DFT results

| Formula | System | Method | Remark | Zr 3d5/2 binding energy (referenced to the vacuum level of the adsorbate-free surface, calibrated to one measured line) [eV] |
|---|---|---|---|---|
| hydroxylated monoclinic ZrO2(-111) surface (4.5 bridging OH/nm²) | surface Zr atom (bonded to 6 O, and to O of the adsorbate; 1.7 Å below the adsorbate-free surface's top heavy atom) beside intact adsorbed EtOH, coverage = 0.75/nm2 | PBEsol ΔSCF on r2SCAN+rVV10 geometries | its lab check passed, but had no case like this; its calibration, in a metal, may not carry over; a bond of the surface opens; less sure for a transition metal in a compound | 185.82 |